Simulation summary

| Formula | System | Theory | Remark | Result |
|---|---|---|---|---|
| C substituting for Si near the interface of SiO2 on Si3N4 | 1.8 Å into the amorphous SiO2 from interface 2, at a site bonded to 1 N + 3 O, Fermi level at the VBM of amorphous Si3N4, against graphite and Si | HSE06 | one site in one model; includes a wider rearrangement of the stack; its depth differs with its charge; not checked against measurements | formation energy (q = -1) 9.46 eV; formation energy (q = -2) 12.32 eV |
| CHNH2 adsorbed on Al-terminated D023-ZrAl3(110) | - | rev-vdW-DF2 | this method missed its lab check | formation energy relative to CH4(g), NH3(g) and H2(g) 1.22 eV |
| chlorine interstitial defect in amorphous In-Ga-Zn oxide of metal composition In:Ga:Zn = 1:4:1 | for E_F at the CB minimum and ½Cl2 as the reservoir, at the position where Cl settles at charge -1 as chloride, with bond distances of 2.43 Å to Zn and of 2.83 and 3.00 Å to In | HISS | a learned potential made the glass; not checked against measurements; one site in one model | defect formation energy, q = -1 -1.27 eV |
| CH2OH adsorbed on Ir(111) precovered with 1.9 (Cp) per nm² | 1.61 nm² cell | optB88-vdW//rev-vdW-DF2 | the same calculation in rev-vdW-DF2 missed its lab check on clean surfaces; the layer has a lower arrangement that the search missed | formation energy relative to CH4(g), H2O(g) and H2(g) 0.87 eV |
| Ti(N(CH3)2)2Cp adsorbed on Si/Ti-terminated C54-TiSi2(131) (axes a < b < c) | - | optB88-vdW//rev-vdW-DF2 | the same calculation in rev-vdW-DF2 missed its lab check | formation energy relative to Ti(s), CH4(g), NH3(g) and H2(g) 4.17 eV |
| CH3O adsorbed on Mo(110) precovered with 1.1 PhMe per nm² | slab cell with a surface area of 1.75 nm² | r2SCAN+rVV10//rev-vdW-DF2 | the same calculation in rev-vdW-DF2 missed its lab check on clean surfaces | formation energy relative to CH4(g), H2O(g) and H2(g) -0.50 eV |
| vacancy on the Si site near the interface of SiO2 and relaxed Si0.5Ge0.5 (001) | 0.8 Å into the Si0.5Ge0.5 from interface 2, at a site bonded to 1 Ge + 2 O + 1 Si, Fermi level at the VBM of Si0.5Ge0.5, against Si | HISS | one site in one model; not checked against measurements | formation energy (q = 0) 3.16 eV |
| amorphous indium silicon oxide (In:Si = 5:1 in atomic ratio) with interstitial hydrogen | mean over sites, Fermi level at the conduction band minimum, against ½H2 | HSE06 (relaxed in HSE06) | a learned potential made the glass; not checked against measurements | defect formation energy, q = +1 -0.96 eV; energy of formation at charge -1, taking only the hydride form for charge -1 1.15 eV |
| Al(CH2CHCH2)(N(CH3)2) on Ni2Al3(10-11) terminated by aluminum | - | rev-vdW-DF2 | this method missed its lab check | formation energy relative to Al(s), CH4(g), NH3(g) and H2(g) 2.29 eV |
| SiH2Cl adsorbed on Si-terminated MnP-type RhSi(011) (axes b < a < c) precovered with 12.6 Si per nm² | 1.58 nm² cell | optB88-vdW//rev-vdW-DF2 | the same calculation in rev-vdW-DF2 missed its lab check on clean surfaces; the search may have missed a lower arrangement of the layer | formation energy relative to SiH4(g), HCl(g) and H2(g) -1.59 eV |
| O vacancy near the interface of m-ZrO2(001) on a-SiO2 | 3.5 Å into the monoclinic ZrO2 from interface 2, at a site bonded to 3 Zr, Fermi level at the VBM of monoclinic ZrO2, against O2 molecules | r²SCAN | one site in one model; not checked against measurements | formation energy (q = 0) 6.47 eV |
| interstitial hydrogen close to the interface between HfO2 and GaN(0001) | 0.1 Å into the GaN from interface 2, the N face, (000-1), of GaN against HfO2, bonded to 1 N at charge +1, bonded to 3 Hf at charge -1, Fermi level at the VBM of GaN, against H2 molecules | HISS | one site in one model; includes a wider rearrangement of the stack; not converged with the cell's size; not checked against measurements | formation energy (q = -1) 2.27 eV |
| an As vacancy near the interface of Al2O3 on Ga-terminated GaAs(001) | 1.7 Å into the GaAs from interface 1, the upper cation-terminated (001) face of GaAs against Al2O3, at a site bonded to 4 Ga, Fermi level at the VBM of GaAs, against grey As | HISS | one site in one model; the defect moves or rebonds away from this site; includes a wider rearrangement of the stack; not checked against measurements | formation energy (q = 0) 3.49 eV |
| CHCHCHCHC adsorbed on Pt(111) | - | r2SCAN+rVV10//rev-vdW-DF2 | the same calculation in rev-vdW-DF2 missed its lab check | formation energy w.r.t. CH4(g) + H2(g) 4.87 eV |
| atomic H adsorbed on Ru(0001) precovered with 3.1 Me-amd per nm² | 1.59 nm² cell, Me-amd: N,N'-dimethylacetamidinate | optB88-vdW//rev-vdW-DF2 | the same calculation in rev-vdW-DF2 missed its lab check on clean surfaces | formation energy with H2(g) as the reference state -0.52 eV |
| nitrogen incorporated in place of oxygen in an amorphous oxide of In, Ga and Zn in the atomic ratio 3:1:1 | O site originally coordinated by Zn (1.92 Å) and two In (2.06, 2.08 Å), E_F at the CBM, referenced to ½N2 and ½O2 | HSE06 (relaxed in HSE06) | a learned potential made the glass; not checked against measurements, and a related check on crystals missed; one site in one model; includes a lasting rearrangement of the glass | defect formation energy, q = +1 4.90 eV |
| Cu(CF3C(O)CC(CF3)O) adsorbed on Al/Cu-terminated θ-CuAl2(101) | - | r2SCAN+rVV10//rev-vdW-DF2 | the same calculation in rev-vdW-DF2 missed its lab check | reaction energy of formation from solid copper and the gases H2O, CH4, HF and H2 8.94 eV |
| C on Si's site near the interface of SiO2 on Si(001) (model 3) | 1.4 Å into the amorphous SiO2 from interface 2, at a site bonded to 4 O, Fermi level at the VBM of Si, against graphite and Si | HISS | one site in one model; not checked against measurements | formation energy (q = 0) 7.88 eV; formation energy (q = -1) 10.89 eV |
| interstitial O near the polar-face SiO2/4H-SiC interfaces, model 3 | 1.0 Å into the amorphous SiO2 from interface 1, the Si face, (0001), of 4H-SiC against SiO2, bonded to 2 Si at charge 0, bonded to 2 Si at charge -2, Fermi level at the VBM of 4H-SiC, against O2 molecules | HISS | one site in one model; the defect moves or rebonds away from this site; not checked against measurements | formation energy (q = 0) -3.86 eV; formation energy (q = -2) 4.30 eV |
| As vacancy near the pseudomorphic Al0.25Ga0.75As/GaAs(001) interface | 7.8 Å into the Al0.25Ga0.75As from interface 2, at a site bonded to 1 Al + 3 Ga, Fermi level at the VBM of GaAs, against grey As | HISS | one site in one model; not checked against measurements | formation energy (q = +3) 3.30 eV; formation energy (q = +2) 3.50 eV; formation energy (q = +1) 3.48 eV; formation energy (q = 0) 4.42 eV; formation energy (q = -1) 5.35 eV |
| AlH(CH3) on the Al/Rh-terminated (110) surface of RhAl at an initial CH3 coverage of 7.9 nm⁻² | slab cell with a surface area of 1.01 nm² | rev-vdW-DF2 | this method missed its lab check on clean surfaces; the surface itself rearranges; the layer rearranges into a higher form than its reference, and a lower one may exist | energy of formation from Al(s) and CH4(g) 0.01 eV |
| interstitial H near the interface of HfO2/SiO2 on Si0.5Ge0.5(001) strained to Si | 1.3 Å into the amorphous SiO2 from interface 1, the upper (001) face of Si0.5Ge0.5 against SiO2, bonded to 1 Si at charge +1, bonded to 1 Si at charge -1, Fermi level at the VBM of Si0.5Ge0.5, against H2 molecules | HISS | one site in one model; its rebonding leaves an atom further out short of a bond; not checked against measurements | formation energy (q = 0) 1.01 eV |
| SiH2I on Si-precovered (13.7 nm⁻²), Si-terminated NbSi2(10-12) | slab cell with a surface area of 1.53 nm² | rev-vdW-DF2 | this method missed its lab check on clean surfaces; the layer has a lower arrangement that the search missed | formation energy relative to SiH4(g), HI(g) and H2(g) -1.59 eV |
| atomic C on the (100) facet of CoSi terminated by both Co and Si, precovered with 3.4 CO per square nanometre | slab cell with a surface area of 1.17 nm² | optB88-vdW//rev-vdW-DF2 | the same calculation in rev-vdW-DF2 missed its lab check on clean surfaces; the surface itself rearranges | formation energy w.r.t. CH4(g) + H2(g) 2.47 eV; E_ads − E_ads(clean surface), positive if weaker -0.05 eV |